{"compound": "GeBi₂Te₄", "space_group": "R3m, No. 160", "system": "two-dimensional structure, thickness of 2 layers", "method": "rVV10", "remark": "doubtful", "work function φ [eV]": 5.46}
{"compound": "LiSc(100)", "space_group": "P4/nmm, No. 129", "system": "6.4 Å thick layer", "method": "GGA-PBEsol", "work function φ [eV]": 2.99}
{"compound": "TaNbS2Se2", "space_group": "Cm", "system": "sheet, 1 layer", "method": "rev-vdW-DF2", "work function φ [eV]": 5.94}
{"compound": "fluorite-type CoSi2", "space_group": "Fm-3m", "system": "(111) surface, 6.1 Å film", "lab value": "CoSi2 (Fm-3m): work function = 4.4 eV", "method": "WC", "work function φ [eV]": 5.13}